Calculated properties

| Formula | Space group | Method | Result |
|---|---|---|---|
| CdHg2Zn2Te5 | R3m | DFT (PBEsol) | elastic constant C44 14.30 GPa; Poisson's ratio (Hill average) 0.333; longitudinal speed of sound in a polycrystal 3.135 km/s; transverse speed of sound in a polycrystal 1.567 km/s; elastic Debye temperature 165.3 K |
| Rb2NiBr5 | I4mm | SevenNet-l3i5 (machine-learned potential) | elastic constant C44 4.76 GPa; Poisson's ratio (Hill average) 0.353; longitudinal speed of sound in a polycrystal 2.109 km/s; transverse speed of sound in a polycrystal 1.004 km/s; elastic Debye temperature 102.2 K |
| InGa3PSb3 | P3m1 | PET-OMat-S (machine-learned potential) | elastic constant C44 18.92 GPa; Poisson's ratio (Hill average) 0.284; Vickers hardness (empirical estimate) 3.356 GPa; longitudinal speed of sound in a polycrystal 3.796 km/s; transverse speed of sound in a polycrystal 2.086 km/s; elastic Debye temperature 224.6 K |
| Mg2CdHg2Te5 | R3m, rhombohedral | PET-MAD-S 1.6 (machine-learned potential) | elastic constant C44 10.07 GPa; Poisson's ratio (Hill average) 0.357; longitudinal speed of sound in a polycrystal 3.044 km/s; transverse speed of sound in a polycrystal 1.435 km/s; elastic Debye temperature 147.3 K |